1. SnTiPb2O6 (P4/mmm): LAK (remark: doubtful: it includes the strain energy of another functional's geometry) E_form -2.18 eV atom⁻¹